DFT results

Q: What does r2SCAN give for Mn2IrPtAlSi (100) [P21/m]?
A: The E_surf is 1.42 J/m2.

Q: What does r2SCAN+rVV10 give for Na3VH6 (101) [P21/c]?
A: The E_surf is 0.42 J/m2.